When a surface Zr atom (bonded to 5 O, and to F of the adsorbate; 0.7 Å below the adsorbate-free surface's top heavy atom) beside the adsorbed product of the step WF5* → WF4* + F* (earlier: WF6 dissociates at its bond to F) on pristine (-111) facet of m-ZrO2 (adsorbed at an areal density of 0.75/nm²) is calculated with r²SCAN+rVV10 (remark: the product may have lower forms), the d_min(Zr–O) is 1.92 Å, the maximum Zr–O bond length is 2.39 Å and the interatomic distance of the Zr-F bond (substrate to adsorbate) is 2.26 Å. When an O vacancy near the interface between amorphous Al2O3 and bixbyite In2O3(001), Al2O3 on top (layer: amorphous Al2O3, distance from interface 1: 3.0 Å, bonded atoms: 3 Al) is calculated with HISS (remark: one site in one model; one charge is only metastable; not converged with the cell's size; a lower structure may be missing; the same calculation in HSE06 missed its lab check), the ε(+2/+1) above EV of bixbyite In2O3 is 6.23 eV and the ε(+2/0) above EV of bixbyite In2O3 is 4.84 eV. We ran PBEsol ΔSCF on HSE06 geometries on an O atom (bonded to 2 Hf at 1.92 to 1.97 Å with an angle of 109°; 3.2 Å from the defect's centre; 0.3 Å into the monoclinic HfO2 from the interface) at an O vacancy (charge -2; 3.5 Å into the monoclinic HfO2 from the interface) in a stack of monoclinic HfO2(001)/amorphous SiO2 stack (remark: atoms' shifts narrowly missed their lab check; one small model of the interface) and found that its O 1s core-level shift relative to the same atom in the defect-free structure is -1.17 eV, its initial-state contribution to the O 1s core-level shift relative to the same atom without the defect is -0.76 eV and its final-state term of ΔEB(O 1s) relative to the same atom in the defect-free model is -0.41 eV. We ran r2SCAN meta-GGA on H_O (one H on an O site) in amorphous In-W-Zn oxide with In:W:Zn = 3:1:2 (charge state 0, H bonded to Zn (1.59 Å) and In (2.00 Å), closest O 2.57 Å away from H) (remark: a learned potential made the glass) and found that its Bader charge on H is -0.43 e. When SiH3N(CH3)2* on Si-terminated TaSi2(10-12) precovered by CH3O* at 7.9 nm⁻² (slab cell with a surface area of 1.53 nm²) is calculated with r²SCAN+rVV10//rev-vdW-DF2 (remark: the same calculation in rev-vdW-DF2 missed its lab check on clean surfaces; the surface itself rearranges; the layer rearranges into a lower form than its reference; an adsorbed state may be short-lived; it may split as it lands; the layer has a lower arrangement that the search missed; the search may have missed a lower arrangement of the layer; may include a further rebuilding of the surface), the Ead (negative = bound) is -0.35 eV. When wurtzite Al0.67Sc0.33N with Hf on 2.08% of the cation sites and C on 2.08% of the anion sites (stress-free, one quasi-random Al31Sc16HfCN47 cell, lowest unconstrained path found for polarization reversal in 48 formula units) is calculated with r²SCAN+rVV10 (remark: not checked against measurements), the transition-state energy for polarization switching, relative to the initial polar state is 65.3 meV per formula unit. We ran rev-vdW-DF2//r²SCAN+rVV10 on the reaction H2S(g) → S(surface) + H2(g) on bare Au(100) following sulfur adsorption, 0.7 × 10¹⁴ cm⁻² S added (1.34 nm² slab cell) (remark: r2SCAN+rVV10 missed its lab check) and found that its integral reaction energy at this coverage, averaged from zero coverage is -0.54 eV. We ran LDA on r²SCAN+rVV10 geometries on a freestanding (010)-oriented film of θ-phase Al2O3 (C2/m, 12 cation layers thick) (indices in the a, b, c = 11.8, 2.9, 5.6 Å setting, adsorbate-free) (remark: not checked against measurements) and found that its surface energy per unit area (mean of both faces) is 2.0 J/m^2, its energy relative to the bulk α (corundum, R-3c) phase is 462.7 meV per cation and its magnitude of the vacuum-level offset between the two faces is 0.00 eV. We ran r²SCAN+rVV10 on r²SCAN geometries on an extra Ni atom in amorphous Zr2Al2O7 (Fermi level at mid-gap) (remark: not checked against measurements; a learned potential made the glass) and found that its preferred charge state is 2 e. When perovskite KTaO3:Nb (6 Nb_Ta per 8 f.u.) (single quasirandom supercell with Cm symmetry at zero stress) is calculated with DD-PBE0 on r²SCAN+rVV10 geometries (remark: not checked against measurements; one mode may be slightly unstable), the calculated energy gap is 3.6 eV. When an O atom (in OH; bonded to H, and to 3 Ta of the surface; one of 2 alike) of reacted H2O2 (split into 2 × OH (on Ta)) on pristine tantalum (110) substrate (adsorbed at an areal density of 0.81/nm²) is calculated with r²SCAN ΔSCF on r²SCAN+rVV10 geometries (remark: not checked against measurements; other products may be lower), the O 1s core-level shift relative to O bonded to H and O in gas-phase H2O2 (adsorbate-free surface's work function added) is -3.17 eV, the initial-state part of the O 1s shift (relative to O bonded to H and O in gaseous H2O2, after adding the adsorbate-free surface's work function) is 0.96 eV and the final-state (screening) part of the O 1s shift (relative to O bonded to H and O in gaseous H2O2, after adding the adsorbate-free surface's work function) is -4.13 eV. When peroxyacetic acid/HF oxidation of the Ge-Ge bond in Ge(GeH3)2(OH)-GeH3, a cluster model of germanium, in water (extra explicit H2O: 3, etchant: 1 M and preassociated, oxidation: multistep) is calculated with ωB97M-V/C-PCM//B3LYP-D4 (remark: this method missed its lab check; probably too high, as this functional overestimates saddles with a long O-O bond; ωB97M-V's barriers for Ge and SiGe are far above those from measured etch rates), the Δ‡G at 25 °C (greatest increase from the reactants or any preceding local minimum) is 117.1 kJ/mol and the log10 of the reaction rate per bond in 1/s from the Eyring equation at 25 °C with the preassociated etchant complex at 1 M is -7.7. We ran PBEsol ΔSCF on r²SCAN+rVV10 geometries on a C atom (bonded to 3 C and Ru) of intact adsorbed Ru(EtCp)2 on bare NiSi(010), in the setting Pnma, whose b is the shortest axis (coverage 0.44 per nm²) (remark: its lab check passed, but had no case like this; the thin slab distorts; the surface is metastable, as it has a lower form; partly dissociated, with a bond stretched by over 18%) and found that its C 1s core-level binding energy (CLBE, Fermi-level reference, aligned to one measured peak) is 284.86 eV. We ran TASK on r²SCAN geometries on crystalline InGaZnO4 (R3m) containing 7.7×10²⁰ cm⁻³ of substitutional Ta on 6.25% of the Zn positions (gallium and zinc occupying different crystal layers, neutral dopant superlattice, r2SCAN cell parameters of the undoped host, site symmetry m (Cs), SOC excluded) (remark: the same calculation in HSE06 missed its lab check) and found that its c-axis optical effective mass of the undoped host at the same electron density in the rigid-band approximation is 1.03 m_0 and its conductivity effective mass perpendicular to c (pristine host, rigid-band model, same electron density) is 0.506 m_0. We ran harmonic transition-state theory on optB88-vdW//rev-vdW-DF2 on CHCCHC(ads) → CCHCC(ads) + H(ads) on the Ir(100) surface (remark: the same calculation in rev-vdW-DF2 missed its lab check on barriers) and found that its log10 k_fwd (s⁻¹) at 200 °C is 2.9, its log10 k_fwd (s⁻¹) at 300 °C is 4.7, its log10 k_fwd (s⁻¹) at 400 °C is 6.0 and its log10 of the reverse reaction rate per site in s⁻¹ at unit coverages and 300 °C is 6.9. When Sr on Hf's site next to interstitial Cu in monoclinic HfO2 (P21/c) (charge -1, atom: Cu with 5 O at 1.95 to 2.53 Å and 3 Hf at 2.49 to 2.78 Å, part of the defect) is calculated with r²SCAN ΔSCF (remark: such values missed their lab check, which had only other elements), the Cu 2p core-level shift with respect to Cu_Hf in the -3 charge state is 2.58 eV, the initial-state contribution to the Cu 2p core-level shift relative to substitutional Cu on the Hf site in charge state -3 is 2.85 eV and the final-state component of the Cu 2p CLS (vs. Cu_Hf with q = -3) is -0.27 eV.